DFT results

Li2Ti2Ni2GaAl [P-4m2] was studied in r²SCAN, where its distance to the convex hull equals 0.0 meV atom⁻¹, its cohesive energy equals 4.02 eV atom⁻¹ and its D_calc equals 5.30 g/cm³.